First-principles data

## 4L WS2 (AbA/BcB/AbA/BcB), stacking sequence read from the bottom up, capital letters denote anions
HSE06-D3(BJ) on r2SCAN+rVV10 geometries results
remark: not checked against measurements
electrostatic potential step (vacuum above minus below): -47.3 mV
out-of-plane 2D polarization (positive upward): -0.419 pC/m

## rearranged form of amorphous Si3N4 with NH2 and NH, one impact of a neutral 25 eV Ar atom, incident along the normal, aimed at a point 0.1 Å from the highest Si atom, on a line that passes 0.60 Å from H 0.7 Å above the top and 0.66 Å from N at the top, slab at 0 K, at the moment of the greatest force on the projectile
r²SCAN results
remark: not checked against measurements; one trajectory, not a mean; a learned potential made the glass
potential energy (relative to the slab at rest and the projectile far away): 7.67 eV

## GaN (0001) face bearing H2O on one in four first-layer Ga atoms and OH on all the others, once F has displaced 5.7 OH/nm², reaction OH(surface) + HF(g) → F(surface) + H2O(g), 1.05 nm² slab cell
RPBE//r2SCAN+rVV10 results
remark: not checked against measurements; the polar slab has an unscreened field; the starting surface has a lower form
mean reaction energy (from zero up to this coverage): -0.37 eV
mean reaction energy (from 2.9 per nm² up to this coverage): -0.31 eV

## an isolated pair of neutral Na and Mo atoms, lowest electronic state found
scalar-relativistic r2SCAN results
highest occupied orbital energy (1.1 Å apart): -3.81 eV
highest occupied orbital energy (1.2 Å apart): -3.29 eV
highest occupied orbital energy (1.3 Å apart): -2.98 eV
highest occupied orbital energy (1.4 Å apart): -2.92 eV
highest occupied orbital energy (1.5 Å apart): -3.12 eV
highest occupied orbital energy (1.6 Å apart): -3.69 eV